Calculated properties

* ScMn2Al5 (I4/mmm), neutral Al-on-Sc antisite, 32-atom cell, from the pure elements: MS-B86bl (remark: doubtful: it includes the strain energy of another functional's geometry) formation energy E_f 2.37 eV
* tetragonal BaTi4O6 (No. 123), neutral vacancy on the Ti sublattice (V_Ti) (4-fold site), 33-atom cell, from the pure elements: SevenNet-0 (machine-learned potential) formation energy E_f 2.52 eV
* monoclinic B7P4AsSb2 (No. 8), neutral vacancy on the B sublattice (V_B) (site 5 of 7), 28-atom cell, from the pure elements: DFT-PBEsol (remark: doubtful) formation energy E_f 1.59 eV
* W3Mo (P4/mmm), neutral Mo-on-W antisite (next to 4 Mo and 4 W), 32-atom cell, W-rich: r²SCAN+rVV10 (remark: doubtful: it includes the strain energy of another functional's geometry) formation energy E_f 0.01 eV
* monoclinic HfTa5W6 (No. 12), neutral vacancy on the Ta sublattice (V_Ta) (site 2 of 3), 24-atom cell, from the pure elements: DFT (r2SCAN) formation energy E_f 4.96 eV
* tetragonal FeRh2Co (No. 119), neutral vacancy on the Rh sublattice (V_Rh) (site 2 of 2), 32-atom cell, from the pure elements: optPBE-vdW (remark: doubtful: it includes the strain energy of another functional's geometry) formation energy E_f 1.39 eV
* tetragonal Ga2GeBi (No. 122), neutral vacancy on the Ge sublattice (V_Ge), 32-atom cell, from the pure elements: DFT (LDA) (remark: doubtful: it includes the strain energy of another functional's geometry) formation energy E_f 2.08 eV
* orthorhombic YIrZn (No. 63), neutral Zn on the Ir site (Zn_Ir), 36-atom cell, from the pure elements: hybrid DFT (HSE06) (remark: doubtful: it includes the strain energy of another functional's geometry) formation energy E_f 0.94 eV
* tetragonal LaRhSiN (No. 129), neutral vacancy on the La sublattice (V_La), 32-atom cell, from the pure elements: AM05 (remark: doubtful: it includes the strain energy of another functional's geometry) formation energy E_f 4.93 eV
* monoclinic MgAu2O4 (No. 15), neutral vacancy on the Au sublattice (V_Au), 28-atom cell, from the pure elements: hybrid DFT (HSE06) formation energy E_f 3.45 eV
* hexagonal TiW2NbSe8 (No. 187), neutral vacancy on the W sublattice (V_W), 36-atom cell, from the pure elements: hybrid DFT (HSE06) (remark: doubtful: it includes the strain energy of another functional's geometry) formation energy E_f 5.56 eV
* orthorhombic SrSnSeTe (No. 25), neutral Sn on the Te site (Sn_Te), 32-atom cell, from the pure elements: MS1 (remark: doubtful: it includes the strain energy of another functional's geometry) formation energy E_f 2.73 eV
* hexagonal Ir2B3 (No. 194), neutral He in an interstitial position (He_i), 70-atom cell, Ir-rich: DFT-PBEsol (remark: doubtful: the cells may differ in a second way, such as a distortion that only some of them made, so their differences needn't come from the stated change) formation energy E_f 4.00 eV
* tetragonal CaYPd6 (No. 123), neutral Y on the Pd site (Y_Pd) (next to 4 Ca and 8 Pd), 32-atom cell, from the pure elements: r²SCAN+SOC (remark: doubtful: it includes the strain energy of another functional's geometry) formation energy E_f -0.87 eV
* Ce4Rh12Si (Im-3m), neutral Ce vacancy, 34-atom cell, from the pure elements: N12 (remark: doubtful: it includes the strain energy of another functional's geometry) formation energy E_f 6.03 eV
* rhombohedral Sb4SSeTe4 (No. 160), neutral vacancy on the Te sublattice (V_Te) (site 3 of 4), 40-atom cell, from the pure elements: r²SCAN+D3(BJ) formation energy E_f 1.74 eV